VLiN2 in I-42d, No. 122, Hg on the Li site, 1-in-8 replacement; DFT (PBEsol) (remark: doubtful); total magnetization of the cell 0.353 μB; largest local magnetic moment (spin contribution) 0.047 μB
In5Ga2AlN8 in P3m1, neutral Ga vacancy (site 2 of 2), 48-atom cell; r²SCAN+D3(BJ); total magnetization of the cell 3 μB; largest local magnetic moment (spin contribution) 0.625 μB
lacroixite (AlNaPO4F), neutral Al on the P site, calculated in a cell of 48 atoms; r2SCAN meta-GGA; total magnetization of the cell 2 μB; largest local magnetic moment (spin contribution) 0.421 μB
Ba2CN2Br2 in C2/m, No. 12, S on the Br site, 1-in-8 replacement; PBEsol+D3; total magnetization of the cell 1 μB; largest local magnetic moment (spin contribution) 0.745 μB
yttrium orthoaluminate perovskite, Fe on the Al site, 1-in-8 replacement; r²SCAN+rVV10; total magnetization of the cell 5 μB; largest local magnetic moment (spin contribution) 4.027 μB
magnesium oxide in Fm-3m, No. 225, Hf on the Mg site, 1-in-27 replacement; DFT (PBEsol) (remark: doubtful: the moment doesn't fit the electron count, so bands are partly filled on this k-mesh); total magnetization of the cell 1.333 μB; largest local magnetic moment (spin contribution) 0.496 μB
hexagonal YH3O3, Sr on the Y site, 1-in-4 replacement; rMGGAC; total magnetization of the cell 0.919 μB; largest local magnetic moment (spin contribution) 0.088 μB
ZnVO3 in Cmcm, N substituting for O (4-fold site), 1 in 18; PBEsol+SOC; total magnetization of the cell 4.998 μB; largest local magnetic moment (spin contribution) 0.979 μB; largest orbital moment magnitude on any atom 0.024 μB
stannite HgCu2GeS4 in I-42m, No. 121, Mn on the Cu site, 1-in-8 replacement; AM05 (remark: doubtful: the moment doesn't fit the electron count, so bands are partly filled on this k-mesh); total magnetization of the cell 4.515 μB; largest local magnetic moment (spin contribution) 4.237 μB
alpha-W2La2O9, Pr on the La site (site 1 of 2), 1-in-4 replacement; SCAN+rVV10 (remark: doubtful); total magnetization of the cell 2 μB; largest local magnetic moment (spin contribution) 1.881 μB
MnMgC2O6 in R-3, No. 148, N on the O site, 1-in-18 replacement; r2SCAN meta-GGA; total magnetization of the cell 14 μB; largest local magnetic moment (spin contribution) 4.430 μB
Ba3SeO6 in R-3, No. 148, Cs on the Ba site (6-fold site), 1-in-9 replacement; DFT (PBEsol); total magnetization of the cell 0.990 μB; largest local magnetic moment (spin contribution) 0.078 μB
AlInCd3O6 in R3m, No. 160, neutral vacant Cd site (site 1 of 3), calculated in a cell of 33 atoms; r2SCAN meta-GGA; total magnetization of the cell 2 μB; largest local magnetic moment (spin contribution) 0.475 μB
orthorhombic magnesium germanium nitride, Ir on the Ge site, 1-in-8 replacement; mBEEF; total magnetization of the cell 1 μB; largest local magnetic moment (spin contribution) 0.442 μB
antiferrodistortive strontium titanate, Mn on the Ti site, 1-in-8 replacement; OFR2; total magnetization of the cell 3 μB; largest local magnetic moment (spin contribution) 2.613 μB
Ta2SrBa3O9 in P-3m1, No. 164, Se on the Ta site, 1-in-4 replacement; r2SCAN meta-GGA; total magnetization of the cell 1 μB; largest local magnetic moment (spin contribution) 0.175 μB